First-principles data

Compound & Symmetry & Case & Theory & Average distance from Zr to its 8 nearest neighbors [Å] & Average distance from Hf to its 8 nearest neighbors [Å] \\
\hline
ordered Hf0.5Zr0.5I2Cl & Pm & superlattice, 2/2 stacking & r2SCAN+D3(BJ) & 2.886 & 2.856 \\